{"formula": "surface reaction Ni(C2H5)Cl* + H* ⟶ NiCl* + C2H6* on the Ni(111) slab", "xc": "harmonic transition-state theory on r2SCAN+rVV10//rev-vdW-DF2", "remark": "the same calculation in rev-vdW-DF2 missed its lab check on barriers; the saddle is only one stage's, and another may be higher; DFT didn't follow the whole path", "common logarithm of the rate constant of the forward reaction in s⁻¹ per site, at 200 °C and unit coverages": 6.9, "common logarithm of the rate constant of the forward reaction in s⁻¹ per site, at 300 °C and unit coverages": 8.1, "common logarithm of the rate constant of the forward reaction in s⁻¹ per site, at 400 °C and unit coverages": 8.9, "log10 of the reverse reaction rate per site in s⁻¹ at unit coverages and 300 °C": 10.1}
{"formula": "decomposition of H2* to 2 H* on Si-terminated TaSi2(10-12)", "xc": "harmonic transition-state theory on rev-vdW-DF2", "remark": "this method missed its lab check on barriers; DFT didn't follow the whole path", "log10 of the forward rate constant in s⁻¹ at 200 °C": 3.8, "log10 of the forward rate constant in s⁻¹ at 300 °C": 4.9, "log10 of the forward rate constant in s⁻¹ at 400 °C": 5.6, "log10 of the reverse reaction rate per site in s⁻¹ at unit coverages and 300 °C": 2.8, "log10 of the reactive sticking coefficient at 300 °C": -6.3}
{"formula": "SiI2CH3(ads) → CH3(ads) + SiI2(ads) on ZrSi2(021) (Si termination, axis order c < a < b)", "xc": "harmonic transition-state theory on optB88-vdW//rev-vdW-DF2", "remark": "the same calculation in rev-vdW-DF2 missed its lab check on barriers; only an estimate, as no saddle converged", "log10 of the forward rate constant in s⁻¹ at 200 °C": -3.4, "log10 of the forward rate constant in s⁻¹ at 300 °C": -0.6, "log10 of the forward rate constant in s⁻¹ at 400 °C": 1.4, "log10 of the reverse reaction rate per site in s⁻¹ at unit coverages and 300 °C": -2.7}
{"formula": "fragmentation of adsorbed CCCCC into CCC and C2 adspecies on Si-terminated CoSi2(111)", "xc": "harmonic transition-state theory on RPBE//rev-vdW-DF2", "remark": "the surface itself rearranges", "log10 of the forward rate constant in s⁻¹ at 200 °C": -2.3, "log10 of the forward rate constant in s⁻¹ at 300 °C": 0.5, "log10 of the forward rate constant in s⁻¹ at 400 °C": 2.5, "log10 of the reverse reaction rate per site in s⁻¹ at unit coverages and 300 °C": 7.4}
{"formula": "SiO(a) → O(a) + Si(a) dissociation step on the Ru(10-11) facet", "xc": "harmonic transition-state theory on RPBE//rev-vdW-DF2", "log10 of the forward rate constant in s⁻¹ at 200 °C": 8.6, "log10 of the forward rate constant in s⁻¹ at 300 °C": 9.3, "log10 of the forward rate constant in s⁻¹ at 400 °C": 9.9, "log10 of the reverse reaction rate per site in s⁻¹ at unit coverages and 300 °C": 4.4, "log10 of the reactive sticking coefficient at 300 °C": 0.0}
{"formula": "Al(CH3)2* + TaBr5* → Al(CH3)2Br* + TaBr4* on Al3Ta(110) (Al termination)", "xc": "harmonic transition-state theory on rev-vdW-DF2", "remark": "this method missed its lab check on barriers; a lower minimum lies just before the saddle", "common logarithm of the rate constant of the forward reaction in s⁻¹ per site, at 200 °C and unit coverages": 13.0, "common logarithm of the rate constant of the forward reaction in s⁻¹ per site, at 300 °C and unit coverages": 13.1, "common logarithm of the rate constant of the forward reaction in s⁻¹ per site, at 400 °C and unit coverages": 13.1}
{"formula": "H-transfer step from adsorbed CHOH to the Mo(321) surface, CHOH* → COH* + H*", "xc": "harmonic transition-state theory on optB88-vdW//rev-vdW-DF2", "remark": "the same calculation in rev-vdW-DF2 missed its lab check on barriers", "log10 of the forward rate constant in s⁻¹ at 200 °C": 10.1, "log10 of the forward rate constant in s⁻¹ at 300 °C": 10.7, "log10 of the forward rate constant in s⁻¹ at 400 °C": 11.1, "log10 of the reverse reaction rate per site in s⁻¹ at unit coverages and 300 °C": 3.4}
{"formula": "the reaction SiCl3CH3* → SiCl2CH3* + Cl* on Ru/Si-terminated CsCl-type RuSi(110)", "xc": "harmonic transition-state theory on rev-vdW-DF2", "remark": "this method missed its lab check on barriers; DFT didn't follow the whole path", "log10 of the forward rate constant in s⁻¹ at 200 °C": 5.0, "log10 of the forward rate constant in s⁻¹ at 300 °C": 6.2, "log10 of the forward rate constant in s⁻¹ at 400 °C": 7.1, "log10 of the reverse reaction rate per site in s⁻¹ at unit coverages and 300 °C": -0.9, "log10 of the reactive sticking coefficient at 300 °C": -6.1}
{"formula": "surface reaction RhCl3(ads) + H(ads) → RhCl2(ads) + HCl(ads) on Al/Rh-terminated RhAl(110)", "xc": "harmonic transition-state theory on rev-vdW-DF2", "remark": "this method missed its lab check on barriers; only an estimate, as no saddle converged", "common logarithm of the rate constant of the forward reaction in s⁻¹ per site, at 200 °C and unit coverages": 5.7, "common logarithm of the rate constant of the forward reaction in s⁻¹ per site, at 300 °C and unit coverages": 7.0, "common logarithm of the rate constant of the forward reaction in s⁻¹ per site, at 400 °C and unit coverages": 8.0, "log10 of the reverse reaction rate per site in s⁻¹ at unit coverages and 300 °C": 11.0}
{"formula": "reaction Mo((CH3)3CN)2(CH3NCH2)(N(CH3)2)* → Mo((CH3)3CN)2(N(CH3)2)* + CH3NCH2* on Mo/N-terminated β-Mo2N(001)", "xc": "harmonic transition-state theory on rev-vdW-DF2", "remark": "this method missed its lab check on barriers; the program warned about an electronic state; no saddle, and the path may rise further", "log10 of the forward rate constant in s⁻¹ at 200 °C": 11.5, "log10 of the forward rate constant in s⁻¹ at 300 °C": 11.7, "log10 of the forward rate constant in s⁻¹ at 400 °C": 11.9, "log10 of the reverse reaction rate per site in s⁻¹ at unit coverages and 300 °C": 4.0}
{"formula": "the reaction CH3CH2OH* + Cl* → CH3CH2O* + HCl* on Ir(111)", "xc": "harmonic transition-state theory on optB88-vdW//rev-vdW-DF2", "remark": "the same calculation in rev-vdW-DF2 missed its lab check on barriers", "common logarithm of the rate constant of the forward reaction in s⁻¹ per site, at 200 °C and unit coverages": 2.0, "common logarithm of the rate constant of the forward reaction in s⁻¹ per site, at 300 °C and unit coverages": 4.1, "common logarithm of the rate constant of the forward reaction in s⁻¹ per site, at 400 °C and unit coverages": 5.6, "log10 of the reverse reaction rate per site in s⁻¹ at unit coverages and 300 °C": 12.6}
{"formula": "decomposition of adsorbed SiClN(C(CH3)(NCH3))(CH3) to adsorbed SiN(C(CH3)(NCH3))(CH3) and adsorbed Cl over the Ni/Si-terminated (111) surface of NiSi", "xc": "harmonic transition-state theory on r2SCAN+rVV10//rev-vdW-DF2", "remark": "the same calculation in rev-vdW-DF2 missed its lab check on barriers; the surface itself rearranges", "log10 of the forward rate constant in s⁻¹ at 200 °C": 12.3, "log10 of the forward rate constant in s⁻¹ at 300 °C": 12.5, "log10 of the forward rate constant in s⁻¹ at 400 °C": 12.6, "log10 of the reverse reaction rate per site in s⁻¹ at unit coverages and 300 °C": 1.8}
{"formula": "CH2C_ads → CHC_ads + H_ads on silicon-terminated Mo3Si(110)", "xc": "harmonic transition-state theory on r2SCAN+rVV10//rev-vdW-DF2", "remark": "the same calculation in rev-vdW-DF2 missed its lab check on barriers", "log10 of the forward rate constant in s⁻¹ at 200 °C": 2.5, "log10 of the forward rate constant in s⁻¹ at 300 °C": 4.3, "log10 of the forward rate constant in s⁻¹ at 400 °C": 5.6, "log10 of the reverse reaction rate per site in s⁻¹ at unit coverages and 300 °C": 8.4}
{"formula": "I-transfer step from adsorbed AlHI2 to the Cu(111) surface, AlHI2* → AlHI* + I*", "xc": "harmonic transition-state theory on rev-vdW-DF2", "remark": "this method missed its lab check on barriers", "log10 of the forward rate constant in s⁻¹ at 200 °C": 11.8, "log10 of the forward rate constant in s⁻¹ at 300 °C": 11.9, "log10 of the forward rate constant in s⁻¹ at 400 °C": 12.0, "log10 of the reactive sticking coefficient at 300 °C": 0.0}
{"formula": "the reaction SiF2I* → SiF2* + I* on Si-terminated NiSi2(111)", "xc": "harmonic transition-state theory on rev-vdW-DF2", "remark": "this method missed its lab check on barriers", "log10 of the forward rate constant in s⁻¹ at 200 °C": 6.0, "log10 of the forward rate constant in s⁻¹ at 300 °C": 7.2, "log10 of the forward rate constant in s⁻¹ at 400 °C": 7.9, "log10 of the reverse reaction rate per site in s⁻¹ at unit coverages and 300 °C": 7.2}
{"formula": "the reaction SiH2Br* → SiHBr* + H* on Mo/Si-terminated tetragonal MoSi2(110)", "xc": "harmonic transition-state theory on rev-vdW-DF2", "remark": "this method missed its lab check on barriers; a lower path, on which other bonds change too, may exist; further bonds break past the saddle", "log10 of the forward rate constant in s⁻¹ at 200 °C": 7.7, "log10 of the forward rate constant in s⁻¹ at 300 °C": 8.6, "log10 of the forward rate constant in s⁻¹ at 400 °C": 9.1, "log10 of the reverse reaction rate per site in s⁻¹ at unit coverages and 300 °C": 8.3}
{"formula": "reaction CN* → C* + N* on Si-terminated C49-TiSi2(021) (axes a < c < b)", "xc": "harmonic transition-state theory on optB88-vdW//rev-vdW-DF2", "remark": "the same calculation in rev-vdW-DF2 missed its lab check on barriers", "log10 of the forward rate constant in s⁻¹ at 200 °C": 6.9, "log10 of the forward rate constant in s⁻¹ at 300 °C": 8.1, "log10 of the forward rate constant in s⁻¹ at 400 °C": 8.9, "log10 of the reverse reaction rate per site in s⁻¹ at unit coverages and 300 °C": -5.0}
{"formula": "the reaction MoOCl* → MoO* + Cl* on Si-terminated Mo5Si3(110)", "xc": "harmonic transition-state theory on optB88-vdW//rev-vdW-DF2", "remark": "the same calculation in rev-vdW-DF2 missed its lab check on barriers; no saddle, and the path may rise further", "log10 of the forward rate constant in s⁻¹ at 200 °C": 10.7, "log10 of the forward rate constant in s⁻¹ at 300 °C": 11.0, "log10 of the forward rate constant in s⁻¹ at 400 °C": 11.3, "log10 of the reverse reaction rate per site in s⁻¹ at unit coverages and 300 °C": 11.3}
{"formula": "reaction Cu(cyclo[CCHCHCHCH])* → Cu* + cyclo[CCHCHCHCH]* on Al-terminated θ-CuAl2(001)", "xc": "harmonic transition-state theory on optB88-vdW//rev-vdW-DF2", "remark": "the same calculation in rev-vdW-DF2 missed its lab check on barriers; the saddle has no imaginary mode on a rigid slab; the surface itself rearranges", "log10 of the forward rate constant in s⁻¹ at 200 °C": 10.9, "log10 of the forward rate constant in s⁻¹ at 300 °C": 11.2, "log10 of the forward rate constant in s⁻¹ at 400 °C": 11.4}
{"formula": "the reaction CH3NCH2* → CH2NCH2* + H* on Al/Co-terminated CoAl(110)", "xc": "harmonic transition-state theory on r2SCAN+rVV10//rev-vdW-DF2", "remark": "the same calculation in rev-vdW-DF2 missed its lab check on barriers; the slab's lower magnetic state isn't used", "log10 of the forward rate constant in s⁻¹ at 200 °C": 5.2, "log10 of the forward rate constant in s⁻¹ at 300 °C": 6.6, "log10 of the forward rate constant in s⁻¹ at 400 °C": 7.6, "log10 of the reverse reaction rate per site in s⁻¹ at unit coverages and 300 °C": 5.6, "log10 of the reactive sticking coefficient at 300 °C": 0.0}
{"formula": "the reaction AlH2(N(CH3)2)* → AlH2* + N(CH3)2* on Al-terminated RuAl(100)", "xc": "harmonic transition-state theory on rev-vdW-DF2", "remark": "this method missed its lab check on barriers", "log10 of the forward rate constant in s⁻¹ at 200 °C": 1.7, "log10 of the forward rate constant in s⁻¹ at 300 °C": 3.6, "log10 of the forward rate constant in s⁻¹ at 400 °C": 5.0, "log10 of the reverse reaction rate per site in s⁻¹ at unit coverages and 300 °C": 9.3, "log10 of the reactive sticking coefficient at 300 °C": 0.0}
{"formula": "Rh(CH2CHCHCH2)(ads) → Rh(ads) + CH2CHCHCH2(ads) on Rh(111)", "xc": "harmonic transition-state theory on RPBE//rev-vdW-DF2", "remark": "the saddle has no imaginary mode on a rigid slab", "log10 of the forward rate constant in s⁻¹ at 200 °C": 5.6, "log10 of the forward rate constant in s⁻¹ at 300 °C": 6.7, "log10 of the forward rate constant in s⁻¹ at 400 °C": 7.5, "log10 of the reverse reaction rate per site in s⁻¹ at unit coverages and 300 °C": 9.5}
{"formula": "reaction Pt(Cp)* → Pt(cyclo[CCHCHCHCH])* + H* on Si-terminated PtSi(011) (axes b < a < c)", "xc": "harmonic transition-state theory on RPBE//rev-vdW-DF2", "remark": "the barrier may be too low, as DFT didn't follow the whole path", "log10 of the forward rate constant in s⁻¹ at 200 °C": 6.0, "log10 of the forward rate constant in s⁻¹ at 300 °C": 7.4, "log10 of the forward rate constant in s⁻¹ at 400 °C": 8.3, "log10 of the reverse reaction rate per site in s⁻¹ at unit coverages and 300 °C": 4.7}
{"formula": "surface reaction CH2CHCCH* → CHCHCCH* + H* on the Si-terminated IrSi(011) surface (axes b < a < c)", "xc": "harmonic transition-state theory on RPBE//rev-vdW-DF2", "log10 of the forward rate constant in s⁻¹ at 200 °C": 6.0, "log10 of the forward rate constant in s⁻¹ at 300 °C": 7.2, "log10 of the forward rate constant in s⁻¹ at 400 °C": 8.1, "log10 of the reverse reaction rate per site in s⁻¹ at unit coverages and 300 °C": 7.2, "log10 of the reactive sticking coefficient at 300 °C": 0.0}
{"formula": "reaction Ta(NH3)Cp(CO)2* → TaCp(CO)2* + NH3* on N-terminated ε-TaN(10-11)", "xc": "harmonic transition-state theory on optB88-vdW//rev-vdW-DF2", "remark": "the same calculation in rev-vdW-DF2 missed its lab check on barriers; a bond is so stretched that an adsorbate may be little more than its pieces; a pose with a barely broken bond is lower; the barrier may be far too high, as the path may not begin at the reactant's lowest pose; only an estimate, as no saddle converged", "log10 of the forward rate constant in s⁻¹ at 200 °C": 11.0, "log10 of the forward rate constant in s⁻¹ at 300 °C": 11.5, "log10 of the forward rate constant in s⁻¹ at 400 °C": 11.8}
{"formula": "Cl-transfer step from adsorbed Al(CH3)Cl to the W(110) surface, Al(CH3)Cl* → Al(CH3)* + Cl*", "xc": "harmonic transition-state theory on r2SCAN+rVV10//rev-vdW-DF2", "remark": "the same calculation in rev-vdW-DF2 missed its lab check on barriers; a bond is so stretched that an adsorbate may be little more than its pieces", "log10 of the forward rate constant in s⁻¹ at 200 °C": 12.0, "log10 of the forward rate constant in s⁻¹ at 300 °C": 12.1, "log10 of the forward rate constant in s⁻¹ at 400 °C": 12.2}
{"formula": "ligand dissociation step AlH2(Me-amd)(ad) → AlH2(ad) + Me-amd(ad) on the Al/Ni-terminated (110) face of NiAl", "case": "Me-amd: N,N'-dimethylacetamidinate", "xc": "harmonic transition-state theory on rev-vdW-DF2", "remark": "this method missed its lab check on barriers", "log10 of the forward rate constant in s⁻¹ at 200 °C": 3.0, "log10 of the forward rate constant in s⁻¹ at 300 °C": 4.2, "log10 of the forward rate constant in s⁻¹ at 400 °C": 5.1, "log10 of the reverse reaction rate per site in s⁻¹ at unit coverages and 300 °C": 10.8, "log10 of the reactive sticking coefficient at 300 °C": 0.0}
{"formula": "fragmentation of adsorbed CCHCHCHC into CHCHC and CHC adspecies on Al-terminated Al3Ti(110)", "xc": "harmonic transition-state theory on optB88-vdW//rev-vdW-DF2", "remark": "the same calculation in rev-vdW-DF2 missed its lab check on barriers", "log10 of the forward rate constant in s⁻¹ at 200 °C": 1.4, "log10 of the forward rate constant in s⁻¹ at 300 °C": 3.4, "log10 of the forward rate constant in s⁻¹ at 400 °C": 4.9, "log10 of the reverse reaction rate per site in s⁻¹ at unit coverages and 300 °C": 5.4}
{"formula": "CH2NC(CH3)NC(a) → CHNC(CH3)NC(a) + H(a) on CoSi(100)-Co/Si", "xc": "harmonic transition-state theory on r2SCAN+rVV10//rev-vdW-DF2", "remark": "the same calculation in rev-vdW-DF2 missed its lab check on barriers; the slab's lower magnetic state isn't used", "log10 of the forward rate constant in s⁻¹ at 200 °C": 5.4, "log10 of the forward rate constant in s⁻¹ at 300 °C": 6.7, "log10 of the forward rate constant in s⁻¹ at 400 °C": 7.6, "log10 of the reverse reaction rate per site in s⁻¹ at unit coverages and 300 °C": 8.7}
{"formula": "splitting of chemisorbed SiBr2I2 into adsorbed SiBrI2 and a bromine adatom on Si-terminated WSi2(112) with the tetragonal structure", "xc": "harmonic transition-state theory on rev-vdW-DF2", "remark": "this method missed its lab check on barriers; an adsorbate has partly split; a pose with a barely broken bond is lower", "log10 of the forward rate constant in s⁻¹ at 200 °C": 10.3, "log10 of the forward rate constant in s⁻¹ at 300 °C": 10.7, "log10 of the forward rate constant in s⁻¹ at 400 °C": 10.9}
{"formula": "CH2C(CH)CH2* → CH2CCH2* + CH* on Al/Ir-terminated IrAl(110)", "xc": "harmonic transition-state theory on rev-vdW-DF2", "remark": "this method missed its lab check on barriers", "log10 of the forward rate constant in s⁻¹ at 200 °C": 7.6, "log10 of the forward rate constant in s⁻¹ at 300 °C": 8.6, "log10 of the forward rate constant in s⁻¹ at 400 °C": 9.4, "log10 of the reverse reaction rate per site in s⁻¹ at unit coverages and 300 °C": 9.3}
{"formula": "reaction C2H6* → 2 CH3* on Al-terminated γ-TiAl(110)", "xc": "harmonic transition-state theory on optB88-vdW//rev-vdW-DF2", "remark": "the same calculation in rev-vdW-DF2 missed its lab check on barriers", "log10 of the forward rate constant in s⁻¹ at 200 °C": -16.9, "log10 of the forward rate constant in s⁻¹ at 300 °C": -11.9, "log10 of the forward rate constant in s⁻¹ at 400 °C": -8.3, "log10 of the reverse reaction rate per site in s⁻¹ at unit coverages and 300 °C": -8.2, "log10 of the reactive sticking coefficient at 300 °C": -23.8}